Computed values

According to ωB97M-V//ωB97X-D3(BJ), the gas-phase dissociation WCl5(thf)⁺ → WCl4(thf) + Cl⁺ (thf: tetrahydrofuran) (remark: not checked against measurements; far from the other functionals) has a D(0 K) of 7.51 eV.

According to r2SCAN+rVV10, the reaction In* + 3 F* + CH3SH(g) → In vacancy + InF2(SCH3)(g) + HF(g) at a top In atom (originally bonded to 6 F) on InF3(01-12) (1.17 nm² cell) (remark: this method missed its lab check on which materials etch) has an overall reaction energy per atom removed of 4.57 eV.

At the transition-state theory with Eckart tunneling on r2SCAN-D4//ωB97X-D3(BJ) level, the gas-phase insertion SiH(CH3)3 + SiF2 → CH3SiH(CH3)SiF2CH3 (remark: the same calculation in ωB97M-V missed its lab check on rates; may be far slower at low pressure) shows a log10 k_HPL at 100 °C (k in cm³/molecule/s) of -29.2, a log10 k_HPL at 200 °C (k in cm³/molecule/s) of -26.1, a log10 k_HPL at 300 °C (k in cm³/molecule/s) of -24.1 and a log10 k_HPL at 400 °C (k in cm³/molecule/s) of -22.7.

According to HSE06-D3(BJ)//r2SCAN+rVV10, the reaction AlMe3 → AlMe2* + Me* (dissociative adsorption) on bare Ge(100)-p(2×2), buckled-dimer reconstruction (in-plane supercell area 1.28 nm²) (remark: not checked against measurements) has a reaction energy ΔE, separated reactants → product of -1.94 eV and a ΔE_rxn from the separated reactants to the product, at the most favourable site found of -2.07 eV.